* Ba2NiGe (R3m), neutral Ba vacancy (site 2 of 2), 28-atom cell: r2SCAN mean outward shift of the defect site's first shell of neighbours 0.002 Å, largest shift of a host atom 0.105 Å
* nickel indium tin sulfide Ni3InSnS2 (R-3m), neutral Sn_In center, 28-atom cell: r2SCAN mean outward shift of the defect site's first shell of neighbours -0.033 Å, largest shift of a host atom 0.041 Å
* Sn5C3Ge2 (P3m1), neutral Sn vacancy (site 1 of 5), 30-atom cell: r2SCAN mean outward shift of the defect site's first shell of neighbours 0.392 Å, largest shift of a host atom 0.482 Å
* intermetallic Ca2MnPd9 (P4/mmm), neutral Va_Pd center (site 4 of 4), 24-atom cell: r2SCAN mean outward shift of the defect site's first shell of neighbours -0.037 Å, largest shift of a host atom 0.192 Å
* SiGe (P21/m), neutral Va_Si center (next to 2 Ge and 2 Si), 48-atom cell: PBEsol mean outward shift of the defect site's first shell of neighbours -0.551 Å, largest shift of a host atom 2.126 Å
* intermetallic Ti3Rh2In3 (P-62m), neutral Rh_Ti center, 24-atom cell: r2SCAN mean outward shift of the defect site's first shell of neighbours -0.009 Å, largest shift of a host atom 0.120 Å
* tantalum niobium carbide TaNb5C3 (R3), neutral Va_Nb center (site 2 of 3), 36-atom cell: r2SCAN mean outward shift of the defect site's first shell of neighbours 0.062 Å, largest shift of a host atom 0.081 Å
* intermetallic Mg14InBi (P4/mmm), neutral Va_Mg center (site 1 of 5), 32-atom cell: r2SCAN mean outward shift of the defect site's first shell of neighbours -0.001 Å, largest shift of a host atom 0.037 Å
* Rb2PdSSe (Imm2), neutral Va_Rb center, 35-atom cell: r2SCAN mean outward shift of the defect site's first shell of neighbours -0.031 Å, largest shift of a host atom 0.365 Å
* lanthanum ruthenium platinum arsenide La2RuPt3As4 (P-4m2), neutral Va_Pt center (5-fold site), 30-atom cell: r2SCAN mean outward shift of the defect site's first shell of neighbours -0.108 Å, largest shift of a host atom 0.123 Å
* In5GaAs2Sb4 (Pm), neutral As_Sb center (site 1 of 4), 24-atom cell: PBEsol mean outward shift of the defect site's first shell of neighbours -0.162 Å, largest shift of a host atom 0.214 Å
* CaPtGa (P-6m2), neutral Ca vacancy, 36-atom cell: r2SCAN mean outward shift of the defect site's first shell of neighbours -0.250 Å, largest shift of a host atom 0.531 Å
* intermetallic Sc8FeCu2 (C2/m), neutral Fe_Cu center, 33-atom cell: r2SCAN mean outward shift of the defect site's first shell of neighbours -0.057 Å, largest shift of a host atom 0.107 Å
* calcium copper gallium silicide Ca2Cu4GaSi3 (P-4m2), neutral Ca_Cu center (site 1 of 3), 30-atom cell: r2SCAN mean outward shift of the defect site's first shell of neighbours 0.295 Å, largest shift of a host atom 0.296 Å
* BaCu3S3 (R-3), neutral S-on-Cu antisite, 28-atom cell: r2SCAN mean outward shift of the defect site's first shell of neighbours 0.199 Å, largest shift of a host atom 0.312 Å
* intermetallic ScVPd14 (P4/mmm), neutral Sc_Pd center (site 3 of 5), 32-atom cell: r2SCAN mean outward shift of the defect site's first shell of neighbours -0.002 Å, largest shift of a host atom 0.022 Å